DFT results

transition-state theory on r2SCAN+rVV10 gives the reaction [C4H9O3P]H* + Hf(NEtMe)4 → [C4H9O3P]Hf(NEtMe)3* + HNEtMe (Hf(NEtMe)4 = tetrakis(ethylmethylamido)hafnium) at a full inhibitor layer of butylphosphonic acid (bound by BuPO3H2 → PC4H10O3* + ½ H2; 5.4 per nm²), less one molecule per cell, on bare Cu(111) (1.48 nm² cell, gas at 10 Pa) (remark: not checked against measurements; a chelated product may be lower; a product has no bond to the surface, and might desorb; an unconfirmed saddle; the reference layer relaxed to a lower form; with estimated vibrations) a log kb (base 10, backward reaction, s⁻¹) at 250 °C of 2.6.
transition-state theory on HSE06-D3(BJ)//r2SCAN+rVV10 predicts that the reaction O-H* + Ti(NMe2)4 → O-Ti(NMe2)3* + HNMe2 (Ti(NMe2)4 = tetrakis(dimethylamido)titanium) on amorphous HfO2 with 6.7 OH per 100 Å² of surface (cell footprint 1.19 nm², gas pressure set to 10 Pa) (remark: r2SCAN+rVV10 missed its lab check on sticking probabilities; one patch of a glass that a learned potential made; other bonds change too) has a log kb (base 10, backward reaction, s⁻¹) at 250 °C of 6.6 and a log10 of the reaction probability at 250 °C of 0.0.
transition-state theory on optB88-vdW//r2SCAN+rVV10 gives the reaction Hf(NMe2)4 → C8H23HfN4* + H* (by C-H scission; Hf(NMe2)4 = tetrakis(dimethylamido)hafnium) at a full inhibitor layer of CF3COOH (bound by CF3COOH → C2OF3* + O* + ½ H2; 3.4 per nm²) on pristine W(110) (cell footprint 1.48 nm², gas pressure set to 10 Pa) (remark: not checked against measurements; a product has no bond to the surface, and might desorb; from a constrained structure, not a true saddle; with estimated vibrations) a log kb (base 10, backward reaction, s⁻¹) at 250 °C of 9.4.
transition-state theory on rev-vdW-DF2//r2SCAN+rVV10 predicts that the reaction Ru(acac)2(CO)2 → C12H13O6Ru* + H* (by C-H scission; Ru(acac)2(CO)2 = bis(acetylacetonato)dicarbonylruthenium) on pristine Ru(0001) (cell footprint 1.57 nm², gas pressure set to 10 Pa) (remark: this method missed its lab check on sticking probabilities; with estimated vibrations) has a log kb (base 10, backward reaction, s⁻¹) at 250 °C of 3.5 and a log10 of the reaction probability at 250 °C of 0.0.
transition-state theory on rev-vdW-DF2//r2SCAN+rVV10 predicts that the reaction [C4H9S]* + MoOF4 → F* + [C4H9S]MoOF3* at a full inhibitor layer of butanethiol (bound by BuSH → C4H9S* + ½ H2; 5.9 per nm²), less one molecule per cell, on pristine Mo(110) (cell footprint 1.54 nm², gas pressure set to 10 Pa) (remark: not checked against measurements; a structure isn't fully relaxed; from a constrained structure, not a true saddle; its electronic state is in doubt; the top may be a constrained point on the way into the layer; with estimated vibrations) has a log kb (base 10, backward reaction, s⁻¹) at 400 °C of -0.7 and a log10 of the reaction probability at 400 °C of 0.0.
transition-state theory on optB88-vdW//r2SCAN+rVV10 predicts that the reaction MoF6 → MoF5* + F* at a full inhibitor layer of acetic acid (bound by AcOH → C2H3O2* + ½ H2; 5.6 per nm²) on clean TiN (100) facet (cell footprint 1.78 nm², gas pressure set to 10 Pa) (remark: not checked against measurements; each molecule is taken to wait as the bound ion; from a constrained structure, not a true saddle; other bonds change too; the inhibitors move aside, over an unknown barrier; the top may be a constrained point on the way into the layer; with estimated vibrations) has a log kb (base 10, backward reaction, s⁻¹) at 400 °C of 2.5.
transition-state theory on HSE06-D3(BJ)//r2SCAN+rVV10 predicts that the reaction O-H* + MoOCl4 → O-MoOCl3* + HCl on amorphous Al2O3 with 7.2 OH per 100 Å² of surface (cell footprint 1.11 nm², gas pressure set to 10 Pa) (remark: r2SCAN+rVV10 missed its lab check on sticking probabilities; one patch of a glass that a learned potential made; other bonds change too; the slab has a lower form) has a log kb (base 10, backward reaction, s⁻¹) at 250 °C of 7.3 and a log10 of the reaction probability at 250 °C of 0.0.
transition-state theory on rev-vdW-DF2//r2SCAN+rVV10 predicts that the reaction [C4H9O3P]H* + MoCl5 → [C4H9O3P]MoCl4* + HCl at a full inhibitor layer of butylphosphonic acid (bound by BuPO3H2 + OH* → PC4H10O3* + H2O; 3.4 per nm²) on amorphous SiO2 with 4.1 OH per 100 Å² of surface (cell footprint 1.45 nm², gas pressure set to 10 Pa) (remark: not checked against measurements; a chelated product may be lower; an unconfirmed saddle; one patch of a glass that a learned potential made; the slab has a lower form; with estimated vibrations) has a log kb (base 10, backward reaction, s⁻¹) at 400 °C of 8.0.
transition-state theory on rev-vdW-DF2//r2SCAN+rVV10 gives the reaction Ru(EtCp)2 → C14H17Ru* + H* (by C-H scission; Ru(EtCp)2 = bis(ethylcyclopentadienyl)ruthenium) at a full inhibitor layer of ethanol (bound by EtOH → C2H5O* + ½ H2; 5.4 per nm²) on pristine Co(0001) (cell footprint 1.47 nm², gas pressure set to 10 Pa) (remark: not checked against measurements; a product has no bond to the surface, and might desorb; an unconfirmed saddle; the inhibitors move aside, over an unknown barrier; with estimated vibrations) a log kb (base 10, backward reaction, s⁻¹) at 250 °C of 6.1.
transition-state theory on optB88-vdW//r2SCAN+rVV10 gives the reaction N-H* + WCl5 → N-WCl4* + HCl on amorphous Si3N4 with 4.3×10¹⁴ cm⁻² NH2 and 4.3×10¹⁴ cm⁻² NH (cell footprint 1.16 nm², gas pressure set to 10 Pa) (remark: r2SCAN+rVV10 missed its lab check on sticking probabilities; its edge-sharing tetrahedra may be unusually reactive; one patch of a glass that a learned potential made; other bonds change too; the slab has a lower form) a log kb (base 10, backward reaction, s⁻¹) at 250 °C of 5.4 and a log10 of the reaction probability at 250 °C of 0.0.